formula; system; theory; remark; result
neutral Ni atom interacting with a neutral Xe atom in vacuum; spin treatment: unrestricted, state: lowest found; scalar-relativistic r2SCAN; -; "N↑ − N↓ at 0.3 Å separation 2; N↑ − N↓ at 0.35 Å separation 2; N↑ − N↓ at 0.45 Å separation 2; N↑ − N↓ at 0.5 Å separation 2; N↑ − N↓ at 0.6 Å separation 2; N↑ − N↓ at 0.8 Å separation 0.00"
2H-WSe2:Nb (P63/mmc, 12.5% W-site substitution, [Nb] = 2.0×10²¹ cm⁻³); layered bulk, neutral dopants in a periodic supercell, undoped r2SCAN+rVV10 lattice parameters, without SOC; r2SCAN on r2SCAN+rVV10 geometries; "the same calculation in HSE06 missed its lab check; the sampled k-points may miss some valleys"; "optical mass of the pristine host at the same hole density with compensating jellium 0.911 mₑ; unscreened free-carrier plasma energy of the dopant-free host under p-type jellium doping to the same carrier concentration 1.75 eV"
gas-phase reaction Si(CH3)2(N(CH3)2)2 + Si(NH2)(OSiH3)3 → Si(CH3)2(N(CH3)2)(NHSi(OSiH3)3) + HN(CH3)2; "second reactant: a molecular model of an amino group on oxide; surface modeled: silicon oxynitride"; PBE0-D3(BJ)//ωB97X-D3(BJ); not checked against measurements; enthalpy change from reactants to products at 298 K -28.6 kJ/mol
amorphous Ga-Zn oxide (Ga:Zn = 2:1); "Ga atom (bonded to 4 O; 2.80 Å from the defect) at an O vacancy holding two H (charge +2; as one H on metal and a hydroxyl; the missing O was bonded to 3 Ga; nearest metals Ga at 1.6 Å, Ga at 2.0 Å, Ga at 2.3 Å, Zn at 3.1 Å and Ga at 3.2 Å)"; DFT-r2SCAN; "such values missed their lab check; a learned potential made the glass"; "⁷¹Ga C_Q -9.5 MHz; asymmetry parameter η of the electric field gradient tensor 0.53"
polar orthorhombic (Pca21) ZrO2 with Sb on 6.25% of the cation sites and compensating vacancies on 1.56% of the O sites; stress-free, one quasi-random Zr30Sb2O63 cell, uniform polarization reversal with the polar and spacer layers swapping roles; r2SCAN+rVV10; -; "average relative displacement of anions and cations on polarization reversal 0.527 Å; path-averaged dynamical charge of the anion -1.92 e"
interstitial H in amorphous In-Ga-Zn oxide (In:Ga:Zn = 2:1:2); mean over sites; DFT-r2SCAN; "a learned potential made the glass; not checked against measurements; the RPA puts such levels lower in energy"; (+1/-1) transition level below the conduction band minimum (only hydride configurations counted for charge -1) -1.19 eV
slab model of the tetragonal ZrO2 (101) surface (P42/nmc, free-standing, 5 cation layers); indexed using lattice constants 3.6 × 3.6 × 5.2 Å, double-sided O adsorption as peroxo species, +1 O per face per lateral cell of 45 Å²; r2SCAN+rVV10; not checked against measurements; "mean cation–O bond length for 3-coordinate O at the surface 2.17 Å; average Bader charge of 3-fold coordinated surface O -1.33 e; mean cation–O bond length for 4-coordinate O at the surface 2.21 Å; average Bader charge of 4-fold coordinated surface O -1.34 e; mean bond length of peroxide O bound to 1 cation (at the surface) 2.05 Å; mean Bader charge of peroxide O bound to 1 cation (at the surface) -0.62 e"
amorphous In-Ga-Zn oxide (In:Ga:Zn = 5:1:6); "Zn atom (bonded to 4 O; 3.67 Å from the defect) at interstitial H (charge -1; as H on metal; nearest metals In at 1.9 Å, In at 2.0 Å, In at 2.2 Å, Zn at 2.9 Å and In at 3.5 Å)"; HSE06 on r2SCAN geometries; "such values missed their lab check; a learned potential made the glass; usually not the lowest form at this charge; includes a lasting rearrangement of the glass"; ⁶⁷Zn quadrupolar coupling constant C_Q 15.3 MHz